{"formula": "HfCu2S2Se", "sg": "C2/m, no. 12", "case": "(100) surface, 9.2-Å-thick slab", "xc": "HSE12", "calculated bandgap energy [eV]": 2.27}
{"formula": "intermetallic FeCoPt2", "sg": "Cm, no. 8", "case": "(010) surface, 5.4-Å-thick slab", "xc": "r2SCAN", "E_vac − E_F [eV]": 4.71}